According to HSE06 hybrid DFT, CsPbGeO3F (P-6m2) has a theoretical energy band gap of 4.32 eV.
According to r2SCAN meta-GGA, TiNiO3 (#148) has a theoretical energy band gap of 1.67 eV.
At the r2SCAN meta-GGA level, Cd6K3Rb3AsP5 (#157) shows a theoretical energy band gap of 0.58 eV.
At the HSE06 hybrid DFT level, PtSbSe (Pmn21) shows a theoretical energy band gap of 0.00 eV.
At the v2-sregTM level, SnRh2Ba (#194) shows a theoretical energy band gap of 0.00 eV.
According to HSE06 hybrid DFT, HgPd2MgSr (#119) has a theoretical energy band gap of 0.00 eV.
At the r2SCAN meta-GGA level, Ca2V2Ni11Pd (I4/mmm) (at 2 GPa) shows a theoretical energy band gap of 0.00 eV.
According to r2SCAN meta-GGA, hexagonal HfB2 (+3% strain along [0001], no Poisson relaxation) has a theoretical energy band gap of 0.00 eV. As measured, unstrained HfB2 (P6/mmm) has a band gap of 0 eV (a metal, no gap).